Calculated properties

According to r2SCAN, Ti2AuGa (#123) has a closest Au–Ga contact distance of 2.84 Å and a Ti–Ti nearest-neighbor distance of 2.84 Å.
According to r2SCAN+U shifted to the HSE06 gap, SrCaMn2O6 (#121) has a calculated excess of the optical onset over the energy gap of 0.36 eV, a lowest photon energy with direct absorption coefficient α_dir ≥ 10 μm⁻¹ of 2.56 eV, an α_dir(589 nm) of 0.00 per μm and an ideal solar cell efficiency η (thickness L = 0.5 μm, direct absorption) of 12.2 %.
At the r2SCAN level, ScCoIrB2 (#119) shows a calculated E_g^SOC of 0.00 eV.
According to r2SCAN, ZrVGa2 (Pnma) has a formation energy from the elements of -0.45 eV/atom.